DFT results

[HSE] 2H-YCuO2 (P63/mmc), (21-30) surface, ending in CuO2 over 2 Y, from the bulk band edges: ionization energy = 5.1 eV
[HSE] Lu3Al5O12 (Ia-3d), (110) surface, ending in half a plane of Al over O, from the bulk band edges: ionization energy = 8.2 eV
[HSE] monoclinic CsTaP₂O₈(112̄) surface (C2/m), outermost layer 2 O, subsurface O, from the bulk band edges: ionization energy = 9.1 eV
[HSE] tetragonal lanthanum oxyfluoride(100) surface, outermost layer a half layer of LaOF, subsurface LaOF, from the bulk band edges: ionization energy = 6.0 eV
[HSE] åkermanite-type CoBa₂Ge₂O₇(110) surface, outermost layer GeO, subsurface 2 O, from the bulk band edges: ionization energy = 6.2 eV
[r²SCAN] tetragonal NbGaSr₂O₆(001) surface (I4/m), outermost layer Sr₂O₂, subsurface GaNbO₄, from the bulk band edges: ionization energy = 4.3 eV
[r2SCAN+rVV10] orthorhombic In₄Se₃ (tetraindium triselenide) (Pnnm), (010) surface, outermost layer InSe, subsurface In and Se, from the bulk band edges: ionization energy = 4.8 eV
[r²SCAN] Ga2SnO4 (Ama2), (100) surface, ending in O over Ga, from the bulk band edges: ionization energy = 6.6 eV
[HSE] BaFe2Se3 (Pm), (100) surface, ending in Se over Ba, Se and 2 Fe, from the bulk band edges: ionization energy = 5.3 eV
[HSE] wurtzite gallium phosphide(213̄0) surface (P6₃mc), outermost layer GaP, subsurface GaP, from the bulk band edges: ionization energy = 5.6 eV; vs observed: GaP (F-43m): ionisation energy 6.05 eV
[HSE] Pb4ZrTi3O12 (I4mm), (100) surface, ending in ZrTi3O8 over Pb4O4, from the bulk band edges: ionization energy = 6.0 eV
[HSE] tetragonal CdBeSi₂P₄(110) surface (I4̄), outermost layer P, subsurface BeSi, from the bulk band edges: ionization energy = 6.1 eV
[r²SCAN] tetragonal CoLa₂BaS₅(102) surface (I4/mcm), outermost layer La, subsurface S, from the bulk band edges: ionization energy = 4.8 eV
[HSE] orthorhombic BaAl₂O₄ (barium aluminate) (P2₁2₁2₁), (101) surface, outermost layer O, subsurface 2 Al, from the bulk band edges: ionization energy = 7.7 eV
[r²SCAN] Sn2IF3 (Cmcm), (172) surface, ending in Sn0.5I0.5 (out of Sn2IF3) over Sn1.5I0.5F3 (out of Sn2IF3) and Sn2IF3, from the bulk band edges: ionization energy = 5.7 eV
[HSE] BaAl4Sb2O12 (I4/m), (101) surface, ending in Al over 2 O, from the bulk band edges: ionization energy = 7.1 eV
[r²SCAN] monoclinic Bi₂Ba₂O₅(100) surface (P2₁/c), outermost layer a half layer of O, subsurface Bi, from the bulk band edges: ionization energy = 4.9 eV
[r2SCAN+rVV10] cubic ordered In₀.₈₇₅Ga₀.₁₂₅P(100) surface (F4̄3m), outermost layer a half layer of In, subsurface 4 P, from the bulk band edges: ionization energy = 4.9 eV
[r²SCAN] orthorhombic Ca₂Ta₂O₇ (calcium pyrotantalate) (Cmc2₁), (010) surface, outermost layer CaO, subsurface O, from the bulk band edges: ionization energy = 6.8 eV
[HSE] orthorhombic HfCuTlS₃(010) surface (Cmcm), outermost layer Tl, subsurface 2 S, from the bulk band edges: ionization energy = 4.7 eV
[r2SCAN+U] FePtSbO6 (P-31c), (10-10) surface, ending in PtO2 (out of PtSbO4) over SbO2 (out of PtSbO4) and Fe2O4, from the bulk band edges: ionization energy = 6.4 eV
[HSE] trigonal Mo₂WSe₂S₄(0001) surface (P3m1), outermost layer S, subsurface Mo, S and S, from the bulk band edges: ionization energy = 5.6 eV
[r2SCAN+rVV10] RbTmS2 (R-3m), (10-14) surface, ending in S over RbTm, from the bulk band edges (remark: 4f levels left out): ionization energy = 4.8 eV
[HSE] hexagonal MnNa₆Te₄(101̄0) surface (P6₃mc), outermost layer Na, subsurface 2 Na, from the bulk band edges: ionization energy = 4.1 eV